When Mg5Au2Ge [Pbam] is calculated with DFT (r2SCAN), the DOS at the Fermi level is 0.28 per eV per atom.
When Ag3AuI8 [C2/m] is calculated with r²SCAN+rVV10, the DOS at the Fermi level is 0.59 per eV per atom.
When CaPtGe2 [Immm] is calculated with DFT (r2SCAN), the DOS at the Fermi level is 0.29 per eV per atom.
When FeCo3 [P4/nmm] is calculated with DFT (r2SCAN), the DOS at the Fermi level is 0.70 per eV per atom.
We ran r²SCAN+rVV10 on Th2AmAs3 [Immm] and found that its DOS at the Fermi level is 0.39 per eV per atom.
We ran DFT (r2SCAN) on Ni5RhZn6 [Cmmm] and found that its DOS at the Fermi level is 0.39 per eV per atom.
When LaPd2In [Pmma] is calculated with DFT (r2SCAN), the DOS at the Fermi level is 0.39 per eV per atom.
We ran DFT (r2SCAN) on Mg2Cu2In [P4/mbm] and found that its DOS at the Fermi level is 0.24 per eV per atom.
We ran DFT (r2SCAN) on Sr3PtP4 [Immm] and found that its DOS at the Fermi level is 0.18 per eV per atom.
We ran DFT (r2SCAN) on Ba6Ag3O [Cmc21] and found that its DOS at the Fermi level is 0.85 per eV per atom.
When Mg12InSn3 [P4/mmm] is calculated with DFT (r2SCAN), the DOS at the Fermi level is 0.38 per eV per atom.
When Zr2RhAl3 [P63/mmc] is calculated with DFT (r2SCAN), the DOS at the Fermi level is 0.60 per eV per atom.
When Sr2Rh4ZnGe3 [P-4m2] is calculated with DFT (r2SCAN), the DOS at the Fermi level is 0.39 per eV per atom.
When Sr2Pd3PtBi4 [P-4m2] is calculated with r²SCAN+rVV10, the DOS at the Fermi level is 0.45 per eV per atom.
We ran DFT (r2SCAN) on FeRu3Al4 [I4/mmm] and found that its DOS at the Fermi level is 0.30 per eV per atom.
We ran DFT (r2SCAN) on LaZrIr2Al [I-4m2] and found that its DOS at the Fermi level is 0.73 per eV per atom.